Simulation summary

HSE06 hybrid DFT gives ordered In1.5Ga0.5Ge5N8 (space group P1) a calculated min. direct gap of 2.36 eV.
HSE06 hybrid DFT gives orthorhombic Ag2CrO4 a calculated min. direct gap of 2.55 eV.
r2SCAN meta-GGA gives CaY8MgSi6O26 (space group P3) a calculated min. direct gap of 5.36 eV.
HSE06 hybrid DFT gives AcGaO3 (space group R-3c) a calculated min. direct gap of 5.04 eV, a crystal density of 9.35 g/cm3 and an E_hull (compound itself excluded from the hull) of -10 meV atom⁻¹.